DFT results

Compound & Symmetry & Case & Method & Remark & Result \\
\hline
CsRbLa2O4 & P-6m2, hexagonal & Ba_La, 1 out of 8 & DFT-r2SCAN & - & substitutional energy 4.44 eV \\
neptunium(III) iodide & P6_3/m, hexagonal & - & optPBE-vdW & not the ground state & largest local magnetic moment (spin contribution) 3.974 μB \\
Ti2Pd5 & C2/c & (001) surface, 10.6 Å film & DFT-PBEsol & - & surface energy 2.03 J/m^2 \\
Ga3Al2P2As3 & Cm, monoclinic & - & DFT-r2SCAN & - & lattice parameter a 13.10 Å; unit cell dimension b 3.950 Å; lattice parameter c 9.675 Å \\
cubic CaAuBi & - & - & r2SCAN+SOC & - & E_form -0.80 eV atom⁻¹ \\
Ti6MoCo5 & Immm, orthorhombic & Hf_Ti (8-fold site), 1 out of 12 & DFT-PBEsol & - & lattice parameter a 4.209 Å; unit cell dimension b 5.995 Å; lattice parameter c 12.64 Å; average distance from the impurity site to the 8 nearest atoms 2.634 Å; lattice volume change on a per-atom basis 1.630 % \\
LiTl2SbCl6 & C2/m & Sn substituting for Sb, 1 in 4 & DFT-PBEsol & - & total spin moment ms of the cell 1 μB; largest local magnetic moment (spin contribution) 0.276 μB \\
In2Se & C2/m & (110) surface, 7.8 Å film & DFT-HSE06 & - & density of states within about 0.2 eV of the Fermi energy 0.203 states/eV per atom \\
RbCdSbBr2Cl4 & C2, monoclinic & - & DFT-r2SCAN & - & volumetric mass density 3.342 g/cm^3; avg. NN distance rNN 2.739 Å; lattice parameter a 7.130 Å; unit cell dimension b 11.87 Å; lattice parameter c 7.306 Å; conventional unit-cell parameter β 93.40 ° \\
Ba3V2O8 & R-3m & Te substituting for V, 25% Te & r2SCAN+D3(BJ) & doubtful & total spin moment ms of the cell 0.200 μB; largest local magnetic moment (spin contribution) 0.055 μB \\
SrBa2NSb & P4/mmm, tetragonal & - & PET-OMat-S (machine-learned potential) & - & bulk elastic modulus 40 GPa \\
CdSnZnO3 & P2_1/m, monoclinic & - & SevenNet-l3i5 (machine-learned potential) & - & lowest optical phonon frequency at Γ (imaginary shown as negative) 49.13 1/cm \\
CsLaIn2Br6 & R3, rhombohedral & V_Cs (q = 0), 40-atom supercell, referenced to the pure elements & DFT-r2SCAN & - & ΔEf 3.69 eV \\
CuAl2O4 & Fd-3m & Ir substituting for Al, 25% Ir & DFT-HSE06 & - & total spin moment ms of the cell 2 μB; largest local magnetic moment (spin contribution) 0.530 μB \\
TiSn2TaS8 & - & neutral S vacancy (next to 1 Sn and 2 Ta) in a sheet, 36-atom cell & TASK & doubtful & work function Φ 5.34 eV \\
BaCoGa4 & Pmma, orthorhombic & Ga_Co (q = 0), 24-site supercell & DFT-r2SCAN & - & average outward displacement of the defect's nearest neighbors 0.123 Å; largest displacement magnitude among host-lattice atoms 0.237 Å \\
MoMnInC & P-3m1 & V substituting for Mn, 1 in 8 & r2SCAN+rVV10 & - & density of states within about 0.4 eV of the Fermi energy 0.431 states/eV per atom; spin polarisation in the vicinity of the Fermi level -8.24 %; total spin moment ms of the cell 20.68 μB; largest local magnetic moment (spin contribution) 2.993 μB \\
TiTaWAl & F-43m, cubic & (110) slab, film thickness 9.0 Å & rMS-RPBEl & - & work function Φ 4.47 eV \\
Hf4ZnInC2 & P-6m2, hexagonal & (11-20) slab, film thickness 6.5 Å & DFT-r2SCAN & - & avg. NN distance rNN 2.299 Å; extent of the slab's atomic coordinates along the surface normal 4.850 Å; smallest interatomic separation 2.110 Å \\
Ba2Cu2O3 & C2/m, monoclinic & - & DFT-PBEsol & - & electron band mass 0.87 m0 \\
Rh3Bi2S2 & R-3m, rhombohedral & V_Bi (q = 0) (6-fold site), 28-atom supercell, referenced to the pure elements & DFT-r2SCAN & - & ΔEf 1.70 eV \\
Ta8Nb5 & P-1 & neutral Ta-on-Nb antisite (site 3 of 3), 26-atom cell & DFT-HSE06 & - & density of states within about 0.4 eV of the Fermi energy 1.076 states/eV per atom \\
BaBePH & P3m1, trigonal & (11-20) slab, film thickness 9.9 Å & DFT-HSE06 & - & E_vac − E_CBM 1.93 eV \\
lead zirconate titanate 50/50 & R3m, rhombohedral & - & DD-r2SCANH & - & calculated widest band gap in the vicinity of the Fermi level 4.233 eV; calculated E_LUMO − E_HOMO 4.233 eV \\